Ag2Al5Sr (Immm), neutral Sr-site vacancy, 32-atom cell, from the pure elements / DFT-PBEsol / energy of formation 3.02 eV
YScGa2N4 (P2/m), neutral F interstitial, 32-atom cell, from the pure elements / DFT-HSE06 (remark: doubtful: it includes the strain energy of another functional's geometry) / energy of formation -0.20 eV
Mg2GeO4 (R-3), neutral Mg vacancy (site 2 of 2), 42-atom cell, from the pure elements / PET-OMat-S+D3(BJ) (machine-learned potential) / energy of formation 8.43 eV
Cd5Se2Te6Zn3 (R3m), neutral Te-site vacancy (site 1 of 6), 48-atom cell, from the pure elements / DFT (LDA) (remark: doubtful: it includes the strain energy of another functional's geometry) / energy of formation 2.75 eV
As3BGa3N (P1), neutral H in an interstitial position, 32-atom cell, from the pure elements / DFT-HSE06 (remark: doubtful: it includes the strain energy of another functional's geometry) / energy of formation -0.07 eV
Si4Zr5 (P63/mcm), neutral Si-site vacancy (8-fold site), 36-atom cell, Si-rich / DFT-PBEsol / energy of formation 1.26 eV
MgZn2SeTe2 (P3m1), neutral H interstitial, 24-atom cell, from the pure elements / LAK (remark: doubtful: it includes the strain energy of another functional's geometry) / energy of formation 1.86 eV
Ag4GeSb3Te8 (R-3m), neutral Ag vacancy (site 1 of 2), 32-atom cell, from the pure elements / DFT-HSE06 (remark: doubtful: it includes the strain energy of another functional's geometry) / energy of formation 0.37 eV
Hf12In3Ga (P4/mmm), neutral Hf vacancy (site 5 of 5), 32-atom cell, from the pure elements / DFT-r2SCAN / energy of formation 2.18 eV
O2S3Sb2Sr2 (C2/m), neutral O self-interstitial, 27-atom cell, from the pure elements / DFT-r2SCAN / energy of formation -1.07 eV
Al5Mn2Y (I4/mmm), neutral Mn-site vacancy, 32-atom cell, from the pure elements / DFT-PBEsol / energy of formation 1.27 eV
Hf3Se4Te2 (P3m1), neutral Se-site vacancy (site 3 of 4), 36-atom cell, from the pure elements / r²SCAN+D3(BJ) / energy of formation 4.51 eV
AlCa2Rh4Si3 (P-4m2), neutral Al-site vacancy, 40-atom cell, from the pure elements / DFT-HSE06 (remark: doubtful: it includes the strain energy of another functional's geometry) / energy of formation 1.55 eV
La4Ni3Pb4 (R3), neutral Ni-on-La antisite (7-fold site), 33-atom cell, from the pure elements / DFT-HSE06 (remark: doubtful: it includes the strain energy of another functional's geometry) / energy of formation 1.14 eV
IrLa3Ni2Sn3 (P31m), neutral Ir-on-La antisite, 27-atom cell, from the pure elements / SevenNet-l3i5 (machine-learned potential) / energy of formation 3.09 eV
HfLa2O5 (Cmcm), neutral H in an interstitial position, 48-atom cell, from the pure elements / r²SCAN+D3(BJ) / energy of formation 1.50 eV
Au5Cu7 (C2/m), neutral O in an interstitial position, 36-atom cell, Au-rich / r²SCAN+rVV10 (remark: doubtful: it includes the strain energy of another functional's geometry) / energy of formation -0.51 eV
Hf2BN (Cmcm), neutral Hf vacancy (7-fold site), 32-atom cell, from the pure elements / PET-MAD-S 1.6 (machine-learned potential) / energy of formation 4.27 eV
Pd5Sn7 (I4mm), neutral O in an interstitial position, 36-atom cell, Sn-rich / SCAN (remark: doubtful: it includes the strain energy of another functional's geometry) / energy of formation -1.55 eV
ordered In0.75Al0.25Sb (P-1), neutral H in an interstitial position, 32-atom cell, from the pure elements / PET-MAD-S 1.6 (machine-learned potential) / energy of formation 0.68 eV
AlBaGa2Zn (I-4m2), neutral Ar in an interstitial position, 25-atom cell, from the pure elements / PET-OMat-S (machine-learned potential) / energy of formation 4.31 eV
HfZr2S4Se2 (P-3m1), neutral Zr-on-Hf antisite, 63-atom cell, from the pure elements / MACE-MPA-0+D3(BJ) (machine-learned potential) / energy of formation 0.17 eV
CoGeTe (Pbca), neutral Te-on-Co antisite, 24-atom cell, from the pure elements / r²SCAN+rVV10 / energy of formation 3.35 eV
VMnGaC (P-3m1), neutral N interstitial, 32-atom cell, from the pure elements / DFT-PBEsol / energy of formation 1.11 eV
Mo5Ta2 (R-3m), neutral Mo-site vacancy (next to 10 Mo and 4 Ta), 28-atom cell, Ta-rich / r²SCAN+SOC / energy of formation 3.60 eV
MgS7TeZn7 (P1), neutral Mg-on-Zn antisite (site 2 of 7), 32-atom cell, from the pure elements / r²SCAN+SOC (remark: doubtful: it includes the strain energy of another functional's geometry) / energy of formation -1.22 eV
AlAsIn3N3 (Pm), neutral In-site vacancy (site 3 of 3), 32-atom cell, from the pure elements / r²SCAN+rVV10 / energy of formation 1.75 eV
PtBr2I2 (P-1), neutral I-on-Br antisite (site 1 of 2), 30-atom cell, from the pure elements / BEEF-vdW (remark: doubtful: it includes the strain energy of another functional's geometry) / energy of formation 0.28 eV
Ag2AlCuSc4 (R-3m), neutral Cu-on-Al antisite, 32-atom cell, from the pure elements / WC (remark: doubtful: it includes the strain energy of another functional's geometry) / energy of formation 0.76 eV
TaRh2 (P63/mmc), neutral Rh vacancy (11-fold site), 36-atom cell, Rh-rich / r²SCAN+SOC (remark: doubtful: it includes the strain energy of another functional's geometry) / energy of formation 1.31 eV
ordered WS0.25Te1.75 (P3m1), neutral Te-site vacancy (site 7 of 7), 36-atom cell, from the pure elements / DFT (LDA) (remark: doubtful: it includes the strain energy of another functional's geometry) / energy of formation 3.01 eV
CaGaSiSr (Amm2), neutral Si-on-Ga antisite, 28-atom cell, from the pure elements / N12 (remark: doubtful: it includes the strain energy of another functional's geometry) / energy of formation -0.01 eV